With DFT-HSE06, we obtain for a HfNi3Zn2(10-10) slab (P-3m1) (3.6 Å film) a work function φ of 3.4 eV.